Formula & Case & Theory & Remark & Result \\
\hline
adsorbed H$_{2}$O on clean anatase-TiO$_{2}$(101) & adsorbed as the whole molecule, 0.86 per square nanometre & RPA@PBEsol//r2SCAN+rVV10 & - & adsorption energy (negative if bound) -0.85 eV \\
NO adsorbed on hydroxylated monoclinic ZrO2(-111), with 4.5 bridging OH per nm² & coverage 0.75 per nm², intact & r2SCAN+rVV10 & not checked against measurements & adsorption energy (negative if bound) -0.51 eV \\
NH$_{3}$(ad) on an Ir(111) slab preloaded with 1.9 acac ligands per nm² & 1.61 nm² cell, acac: acetylacetonate & rev-vdW-DF2 & this method missed its lab check on clean surfaces & adsorption energy E$_{ads}$ (negative = bound) -1.40 eV \\
CH$_{4}$ on Mo(321) & - & r2SCAN+rVV10//rev-vdW-DF2 & the same calculation in rev-vdW-DF2 missed its lab check & adsorption energy E$_{ads}$ (negative = bound) -0.34 eV \\
atomic H adsorbed on Si(100)-(2×1), with one F on each dimer atom & adsorbate density 0.85 nm^-2 & ωB97M-V//r2SCAN+rVV10 & not checked against measurements; a bond of the surface opens & adsorption energy (negative if bound) -1.41 eV; adsorption energy E$_{ads}$, with ½ E(H$_{2}$) as the adsorbate reference 0.95 eV \\
MoOCl4 adsorbed on W(110), with half a layer of O in threefold hollows (2×1) & coverage 0.88 per nm², intact & rev-vdW-DF2 & not checked against measurements; partly dissociated, with a bond stretched by over 18%; at best metastable, as a reacted form is lower in r2SCAN+rVV10; a bond of the surface opens & adsorption energy (negative if bound) -2.54 eV \\
H$_{2}$S on an a-Al$_{2}$O$_{3}$ surface with an OH density of 7.2 nm⁻² & adsorbed as the whole molecule, 0.90 per square nanometre & rev-vdW-DF2//r2SCAN+rVV10 & not checked against measurements; one small patch, and a learned potential made the glass; the surface is metastable, as it has a lower form & adsorption energy (negative if bound) -0.59 eV \\
InCl3 adsorbed on Ru(0001), with a quarter layer of O in hcp hollows (2×2) & coverage 0.99 per nm², intact & r2SCAN+rVV10 & not checked against measurements; partly dissociated, with a bond stretched by over 18%; counts from the monomer, though the vapour can be largely dimers; at best metastable, as a reacted form is lower in r2SCAN+rVV10 & adsorption energy (negative if bound) -3.17 eV \\
SiMe3(NHSiMe3) adsorbed on amorphous SiO2 with 4.1 OH per nm² & adsorbed as the whole molecule, 0.69 per square nanometre & RPBE-D3//r2SCAN+rVV10 & the same calculation in r2SCAN+rVV10 missed its lab check; one small patch, and a learned potential made the glass; the surface is metastable, as it has a lower form & adsorption energy (negative if bound) -1.05 eV \\
(3-dimethylaminopropyl)dimethylindium adsorbed on hydroxylated wurtzite ZnO(0001), with 5.6 bridging OH per nm² & adsorbed as the whole molecule, 0.92 per square nanometre & HSE06-D3//r2SCAN+rVV10 & not checked against measurements; partly dissociated, with a bond stretched by over 18%; the slab has an unscreened polarization field; a bond of the surface opens & adsorption energy (negative if bound) -2.00 eV \\
GeCl4 adsorbed on bare CoSi2(111), ending in a Si-Co-Si trilayer & coverage 0.91 per nm², intact & rev-vdW-DF2 & not checked against measurements; at best metastable, as a reacted form is lower in r2SCAN+rVV10 & adsorption energy (negative if bound) -0.41 eV \\
H2S adsorbed on amorphous Ta2O5 with 4.7 OH per nm² & coverage 0.79 per nm², intact & HSE06-D3//r2SCAN+rVV10 & not checked against measurements; one small patch, and a learned potential made the glass; the surface is metastable, as it has a lower form & adsorption energy (negative if bound) -0.68 eV \\
AlHCl$_{2}$ adsorbed on Al-terminated γ-TiAl(110) & - & rev-vdW-DF2 & this method missed its lab check & adsorption energy E$_{ads}$ (negative = bound) -1.96 eV; formation energy referenced to solid Al and gas-phase HCl and H$_{2}$ -3.63 eV \\
benzotriazole adsorbed on fluorinated monoclinic HfO2(-111), with 18.3 F per nm² & adsorbed as the whole molecule, 0.76 per square nanometre & rev-vdW-DF2//r2SCAN+rVV10 & not checked against measurements; the surface is metastable, as it has a lower form; a bond of the surface opens & adsorption energy (negative if bound) -1.35 eV \\
CO/RhSi(011) (MnP-type, Si-terminated, axes b < a < c) & - & rev-vdW-DF2 & this method missed its lab check & adsorption energy E$_{ads}$ (negative = bound) -1.28 eV; energy of formation from CH$_{4}$(g), H$_{2}$O(g) and H$_{2}$(g) 1.47 eV \\
ZrI4 adsorbed on Si-terminated ZrSi2(021) (axes c < a < b) & - & optB88-vdW//rev-vdW-DF2 & the same calculation in rev-vdW-DF2 missed its lab check; some starts fell apart, so it may be short-lived & adsorption energy E$_{ads}$ (negative = bound) -2.26 eV; formation energy referenced to solid Zr and gas-phase HI and H$_{2}$ -7.60 eV \\